{"formula": "Ca₆As₃Br₂Cl", "sg": "P31m", "xc": "DFT-PBEsol", "mean electronic relative permittivity": 5.270, "long-wavelength refractive index (mean over directions)": 2.296}